[r2SCAN] Si substituting for Sc at the Σ5 (210)[001] symmetric tilt grain boundary in L1_2-Al₃Sc, segregation site: most compressed Sc, boundary area per solute atom = 1.12 nm² (remark: not checked against measurements; the solute relaxes over 1 Å off that site): ΔE_seg from a substitutional site in bulk Al₃Sc (negative = attractive) = -1.31 eV